Computed values

[PBE0-D3(BJ)] gaseous GaMe2(OH): shortest Ga-C distance, centre to ligand = 1.944 Å, r_max(Ga–C), central atom to ligand = 1.954 Å, distance from the central Ga to the ligand O atom = 1.796 Å, intrinsic atomic orbital partial charge on the central gallium = 1.06 e, net Bader charge on the Ga center = 1.47 e
[PBE0-D3(BJ)] gaseous GaMe2(iPr): shortest Ga-C distance, centre to ligand = 1.965 Å, r_max(Ga–C), central atom to ligand = 1.983 Å, intrinsic atomic orbital partial charge on the central gallium = 0.91 e, net Bader charge on the Ga center = 1.30 e
[ωB97X-D3(BJ)] gaseous Ga(MeCp)Me, name: methyl(methylcyclopentadienyl)gallium: length of the shortest bond between central Ga and ligand C = 2.035 Å, longest center-to-ligand Ga–C distance = 2.587 Å, C-Ga-MeCp angle = 133 degrees
[ωB97X-D3(BJ)] gaseous GaCpCl2, name: dichloro(cyclopentadienyl)gallium: length of the shortest bond between central Ga and ligand C = 2.102 Å, longest center-to-ligand Ga–C distance = 3.077 Å, length of the shortest bond between central Ga and ligand Cl = 2.123 Å, longest center-to-ligand Ga–Cl distance = 2.142 Å, Cl–Ga–Cl angle = 116 °, minimum Cl–Ga–Cp angle = 102 °
[ωB97X-D3(BJ)] gaseous GaMe2(iBu)⁻, doublet, anion of: isobutyldimethylgallium (remark: the ion is at best metastable): length of the shortest bond between central Ga and ligand C = 2.039 Å, longest center-to-ligand Ga–C distance = 2.048 Å, smallest C–Ga–C valence angle = 110 °, ∠(C–Ga–C)_max = 112 °